DFT results

At the r²SCAN+rVV10, from the elastic constants level, Ge1 Li2 O6 Te1 (space group R3) shows a polycrystalline longitudinal sound velocity of 5.60 km s⁻¹, a transverse elastic wave velocity v_t of the polycrystalline material of 2.95 km s⁻¹ and a θ_D from the elastic constants C_ij of 405 K. At the r²SCAN, from the elastic constants level, Ni5Al4Si6 (space group I4/mmm) shows a polycrystalline longitudinal sound velocity of 7.29 km s⁻¹, a transverse elastic wave velocity v_t of the polycrystalline material of 3.87 km s⁻¹ and a θ_D from the elastic constants C_ij of 538 K. According to r²SCAN, from the elastic constants, La3 N6 V2 (space group I4/mmm) has a polycrystalline longitudinal sound velocity of 6.53 km s⁻¹, a transverse elastic wave velocity v_t of the polycrystalline material of 3.65 km s⁻¹ and a θ_D from the elastic constants C_ij of 498 K. According to PBEsol, from the elastic constants, Cs1 Hg3 Pd2 (space group P6/mmm) has a polycrystalline longitudinal sound velocity of 2.70 km s⁻¹, a transverse elastic wave velocity v_t of the polycrystalline material of 1.27 km s⁻¹ and a θ_D from the elastic constants C_ij of 136 K.